First-principles data

compound; space group; case; method; result
K₃NCl₆; C2/m; start: HSE06; derived from G0W0@HSE06; ΔEg (G₀W₀ − HSE06) 2.05 eV
AsN₃S₂₀Cl₄; P1; gap: HSE06, wavelength: 589, thickness: 500; r2SCAN+D4 with independent particles and HSE06's gap; independent-particle electronic dielectric constant 4.31
N₃S₄Cl; P2₁/m; -; r2SCAN+D4; ρ 1.97 g/cm³
Y₂AuZn; P4/mmm; no spin; DFT-r2SCAN; volume 22.8 A^3/atom